First-principles data

the Si-polar (111) surface of zinc-blende SiC at −1.5% applied strain with CN at two-thirds of the sites and antimony at the rest was studied in GGA-PBEsol (remark: counted from the hydrogen-terminated face), where its surface stress increment equals -5.44 N/m.
Within r²SCAN, Li3Mg2SbTe2 in P63mc is found to have an atomic volume of 26.5 A^3/atom.
CaHgO₂ in R3̄m, #166 was studied in PBE0, where its calculated E_gap equals 4.61 eV.
Li₂PdCl₆ in C2/m, #12 was studied in vdW-DF-cx, where its atomic volume equals 23.3 A^3/atom.
Within r²SCAN, the (201) surface of La2MgNi2 in P4/mbm (no spin) is found to have a surface energy γ of 0.92 J m-2.
Within r²SCAN, ZrAl2C2 in P63/mmc is found to have a total magnetic moment per atom of 0.00 μB per atom.
MgBr₂(0001) surface in P3̄m1, #164 was studied in band alignment in G0W0 (on r²SCAN's bands), where its E_vac − E_VBM at the G0W0 level equals 9.31 eV and its G0W0 electron affinity of the most stable surface equals 2.22 eV.
Within r²SCAN, Y₂CdO₄ in Fd3̄m, #227 is found to have a ΔEf of -3.04 eV per atom.
Within DD-r²SCANH with spin-orbit coupling, LuYO₂Br₂ in Pmma, #51 is found to have a DD-r2SCANH minimum direct gap minus fundamental gap of 0.00 eV.
cubic GaN doped with magnesium to a concentration of 10^15.8 cm⁻³ and annealed at 860 °C after growth at 1100 °C, anion share 1 and a hydrogen pressure of 10^0 bar was studied in HSE (33% exact exchange) (remark: hydrogen from H2 or its compound with the anion, whichever gives it the lower chemical potential), where its acceptor level EA equals 0.351 eV.
Within r²SCAN+rVV10, CsBe₂BS₄(411) surface in Ima2, #46 is found to have a surface energy γ of 0.40 J m-2.
Pb(IO₃)₂ in P3̄, #147 was studied in r²SCAN+rVV10, averaged at 300 K, where its avg. mh* equals 0.84 m0.